Calculated properties

- SnPb$_{3}$Se$_{4}$ (space group Pm$\bar{3}$m): PBEsol (remark: doubtful: the cell and its end members may not have kept one structure) alloy formation enthalpy from the Fm$\bar{3}$m parent compounds SnSe and PbSe 3.921 meV/atom
- SnPbSe$_{2}$ (space group P4/mmm): PBEsol (remark: doubtful: the cell and its end members may not have kept one structure) alloy formation enthalpy from the Fm$\bar{3}$m parent compounds SnSe and PbSe 5.425 meV/atom
- Sn$_{3}$PbSe$_{4}$ (space group Pm$\bar{3}$m): WC (remark: doubtful: it includes the strain energy of another functional's geometry) alloy formation enthalpy from the Fm$\bar{3}$m parent compounds SnSe and PbSe 4.240 meV/atom